Calculated properties

Q: What does ωB97M-V//ωB97X-D3(BJ) give for the gas-phase dissociative electron attachment e⁻ + AlPhCl → AlCl + Ph⁻ (remark: not checked against measurements)?
A: The 0 K thermochemical limit for the reaction is 0.62 eV.

Q: What does r2SCAN+rVV10 give for the reaction Si-O + HCl → Si-Cl + H-O of one molecule with one Si-O bond in Si22C22O33H66 model of organosilicate glass (SiCOH) with a methyl-to-silicon ratio of 1 (at one 1.64 Å bond picked for a low transition state, with the attacked Si bonded to O at 1.61, O at 1.64, O at 1.64 and C at 1.84 Å, and the leaving O to 2 Si at an angle of 127° to the bond, at the transition state) (remark: the glass is a bond-switching model)?
A: The QTAIM charge of the attacked Si center is 3.04 e, the net Bader charge on the departing O is -1.49 e, the Bader charge of the molecule-derived Cl is -0.75 e and the net Bader charge on the transferring H is 0.65 e.

Task: estimate the HSE06 hybrid DFT result for a self-trapped-hole peroxide center with net charge +2 in amorphous In-Zn mixed oxide ([In]:[Zn] = 1:2) (on atoms within a few Å of an O site at the top of the valence band, originally bonded to Zn at 1.89 Å, Zn at 2.00 Å, In at 2.17 Å, In at 2.51 Å, Fermi level at the conduction band minimum, against the perfect film) (remark: a learned potential made the glass; not checked against measurements, and a related check on crystals missed; one site in one model; includes a lasting rearrangement of the glass).
Answer: energy of formation for charge state +2 2.80 eV

Task: estimate the scalar-relativistic ωB97M-V result for the isolated neutral Se–Xe diatomic system (lowest unrestricted SCF solution located) (remark: unlike r2SCAN's).
Answer: number of unpaired electrons (n_α − n_β) at r = 0.45 Å 2

Q: What does r2SCAN meta-GGA give for Ga2O3 (C2/m) (β-gallia-type structure, axes b < c < a, β = 104°, in uniaxial strain normal to (001), lateral lattice held) (remark: not checked against measurements; approximate; only a few wavevectors were tested)?
A: The true stress at the onset of the first instability (elastic) is 26.8 GPa and the relative elongation ΔL/L_0 at the first loss of stability is 9.2 %.

Q: What does RPBE on rescaled r2SCAN geometries give for a freestanding [110]-oriented nanowire, 0.8 nm in diameter, of RuAl (Pm-3m) (16-atom Al8Ru8 repeat unit) (remark: this method missed its lab check on elements' work functions)?
A: The WF is 4.16 eV.

Q: What does RPBE give for S at the Σ3 (111)[1-10] symmetric tilt grain boundary in fcc Rh (one solute atom per 0.75 nm²) (remark: the same calculation in r2SCAN missed its lab check)?
A: The ΔE_seg for the most stable segregation site, bulk Rh substitutional reference (negative = attractive) is -0.08 eV.

Q: What does transition-state theory on ωB97M-V//r2SCAN+rVV10 give for the reaction NH2N(CH3)2(g) → NH2* + N(CH3)2* (dissociative adsorption; NH2 goes to the N atom and N(CH3)2 to the Ga atom) at two top atoms that surface each other across a trough (bare Ga and bare N) on clean GaN(10-10) (1.32 nm² cell) (remark: r2SCAN+rVV10 missed its lab check on barriers)?
A: The log10(rate/s⁻¹) per free site from the gas at 1 Torr, 700 °C is -3.0, the log10(rate/s⁻¹) per free site from the gas at 1 Torr, 900 °C is -2.1, the log10(rate/s⁻¹) per free site from the gas at 1 Torr, 1100 °C is -1.5, the log10 k_ads→TS (k in s⁻¹) at 700 °C is -1.1, the log10 k_ads→TS (k in s⁻¹) at 900 °C is 1.7 and the log10 k_ads→TS (k in s⁻¹) at 1100 °C is 3.6.

Q: What does DFT (PBEsol) give for antipolar orthorhombic (Pbca) HfO2 with Pb on 9.38% of the cation sites and compensating vacancies on 4.69% of the O sites (stress-free, one quasi-random Hf29Pb3O61 cell) (remark: not checked against measurements)?
A: The calculated energy gap (counting any defect levels) is 2.72 eV.

Task: estimate the r2SCAN+rVV10 result for a free-standing (-111) slab of monoclinic (P21/c) ZrO2 with 8 cation layers (in-plane cell optimized, areas taken as A_0 (as cut), no surface passivation) (remark: not checked against measurements).
Answer: ECoN in cation layer 1 from the surface (mean of both sides) 5.8, ECoN in cation layer 2 from the surface (mean of both sides) 6.8, ECoN in cation layer 3 from the surface (mean of both sides) 6.8 and ECoN in cation layer 4 from the surface (mean of both sides) 6.8

Task: estimate the ωB97M-V/SMD//B3LYP-D4 with 12 explicit outer waters result for the monoanion [VO2(C6H5O2)(OH)]⁻ in water solution (tetrahedral, singlet, ligand bound by 1 phenolic O, protonated at phenolic O; ligand, in any protonation state: catecholate).
Answer: total outer-water charge (IAO) -0.13 e

Task: estimate the r2SCAN+rVV10 with PBEsol's Born charges and ε∞ result for a rutile TiO2 supercell (8 formula units) with 5 Zr substituting for Ti (one quasi-random cell, stress-free, space group Imm2, the ideal rutile cell's axes a ≤ b, single domain at 0 K and fixed strain) (remark: this method missed its lab check; the cell is polar, so this may be a frozen ferroelectric's response; undoped rutile TiO2 comes out much too soft).
Answer: mean zero-frequency dielectric permittivity ε(0) 47.9, a-axis static dielectric constant 44.2, static relative permittivity along the b axis 44.2 and static permittivity parallel to the c axis 55.4

Q: What does HSE06-D3(BJ)//r2SCAN+rVV10 give for the reaction [C4H9S]* + HfCl4 → Cl* + [C4H9S]HfCl3 at a full inhibitor layer of butanethiol (bound by BuSH + OH* → C4H9S* + H2O; 5.6 per nm²) on Cu2O(100) slab with 5.6 bridge-bonded OH per nm² (native Cu oxide model) (1.43 nm² periodic slab model) (remark: not checked against measurements; from a constrained structure, not a true saddle)?
A: The saddle-point energy relative to the isolated reactants is 3.27 eV and the activation energy E_a referenced to the adsorbed state is 3.66 eV.

Task: estimate the B2GP-PLYP-D3(BJ)//ωB97X-D3(BJ) result for non-resonant production of the Cu⁺/Cl⁻ ion pair by electron impact on gaseous CuCl (remark: not checked against measurements).
Answer: 0 K thermochemical limit for the reaction 7.97 eV

Q: What does ωB97M-V//ωB97X-D3(BJ) give for the gas-phase dissociative electron attachment e⁻ + GaMe2(SH) → GaMe(SH)⁻ + CH3 (remark: not checked against measurements)?
A: The 0 K thermochemical limit for the reaction is 1.51 eV.

Q: What does r2SCAN on HSE06 geometries give for a C-for-O substitution in HfZrO4 (Pc) (polar orthorhombic phase, Hf and Zr in alternate (001) planes, charge +1, spin 1/2, on the O site with 2 Hf and 2 Zr at a mean 2.19 Å, about C1 symmetry, nucleus: O with 2 Zr at 2.04 to 2.18 Å and 1 Hf at 2.10 Å, 2.72 Å from the atom with the most spin) (remark: this charge is never the stable one; in a test radical the isotropic part was over 25% off the all-electron value)?
A: The ¹⁷O isotropic hyperfine coupling constant is -12.5 MHz and the oxygen-17 anisotropic hyperfine constant b, defined by A∥ = a + 2b is -5.26 MHz.